First-principles data

Ca5P8 in C2/m, #12 (at 600 K) was studied in r²SCAN, where its lattice thermal conductivity (kL) equals 2.6 W/m-K, its κ_lat without phonon-isotope scattering equals 2.6 W/m-K, its polycrystalline lattice thermal conductivity (100 nm grain size) equals 2.1 W/m-K, its phonon thermal diffusivity Dph equals 1.4 mm²/s, its volumetric heat capacity at constant volume equals 1.78 MJ/(m³ K) and its anharmonic phonon line width in % of frequency (heat-capacity-weighted average) equals 2.8.